Simulation summary

According to RPBE+SOC, a two-dimensional crystal of GeSb2Te4 (remark: doubtful) has a workfunction of 4.44 eV.
According to revPBE+D3(BJ), GeSiO4 (space group I41md) (+1% uniaxial strain along [110]) has a harmonic mean of the directional hole effective masses of 1.363 m_e.
At the r²SCAN level, Hf2O8TiZr (space group Pmm2, no. 25) (at 4.5 gigapascals) shows a length of lattice vector a of 3.509 Å, a lattice constant b of 7.028 Å, a unit cell dimension c of 5.138 Å, a density ρ of 8.178 g/cm^3, a mean NN distance of 1.990 Å and a shortest bond length from Ti to its first coordination sphere of 1.923 Å.
According to DFT-LDA, In2PSb (space group Cm, no. 8) (biaxially strained by -1.5% in the (001) plane) has a length of lattice vector a of 6.101 Å, a lattice constant b of 5.444 Å, a unit cell dimension c of 6.253 Å, a density ρ of 6.971 g/cm^3, a mean NN distance of 2.658 Å and a shortest bond length from P to its first coordination sphere of 2.632 Å.